[r2SCAN+rVV10] α-NaSbS2(010): specific surface energy = 0.3 J m-2
[r2SCAN meta-GGA] Sc4Ru7Ge6(211) in Im-3m, #229: specific surface energy = 1.8 J m-2
[r2SCAN meta-GGA] Ti4Zn2O(311) in Fd-3m, #227: specific surface energy = 2.0 J m-2
[r2SCAN meta-GGA] CsVN2(111) in Fd-3m, #227 (remark: may be polar): specific surface energy = 1.1 J m-2
[r2SCAN+rVV10] stannite Ag2CdGeSe4 in I-42m, (001) surface: specific surface energy = 0.3 J m-2
[r2SCAN meta-GGA] Li4Ca3Si2N6 in C2/m, (100) surface: specific surface energy = 1.3 J m-2
[r2SCAN+U] NiSiO3(010) in C2/c, #15: specific surface energy = 1.2 J m-2
[r2SCAN meta-GGA] ilmenite-type MgGeO3(0001) in R-3, #148: specific surface energy = 1.1 J m-2